Computed values

Cr3+-doped Rb2NaAlF6 compressed to 4 GPa; embedded-cluster CASCI(3,5) on r²SCAN orbitals; E(²E_g) 1.966 eV; ⁴T_2 absorption 1.849 eV; Stokes shift of the quartet T2 excited state 0.316 eV; emission energy Eem 1.533 eV